NEVPT2 run on zinc-blende CdTe (space group F-43m) finished: Co(II) ⁴T1(F) d–d band energy = 0.569 eV, d–d excitation energy to the ⁴T_1(P) state of Co(II) = 2.19 eV
RPBE run on mitrofanovite Pt3Te4 (space group R-3m), (0001) surface finished: ΔE_ads(OH) at the RPBE level = 1.01 eV, ΔE_ads(OOH) at the RPBE level = 4.30 eV, OH adsorption energy minus OOH adsorption energy using the RPBE functional = -3.295 eV